Calculated properties

| crystal | space group | theory | remark | alloy formation enthalpy from the C2/m parent compounds BaSiSe3 and BaPbSe3 [meV/atom] |
|---|---|---|---|---|
| Ba2PbSiSe6 | C2 | PBEsol | doubtful: the cell and its end members may not have kept one structure | 48.23 |